Simulation summary

## Mn2ZnC in R3m
hybrid DFT (HSE06) results
density of states within about 0.2 eV of the Fermi energy: 0.235 states/eV per atom
electron spin polarization in an energy window around E_F: -12.67 %
maximum spin magnetic moment on a single atom: 2.816 Bohr magnetons

## VPt8 in I4/mmm, (110) surface, 11.7 Å film
WC results
density of states within about 0.2 eV of the Fermi energy: 1.091 states/eV per atom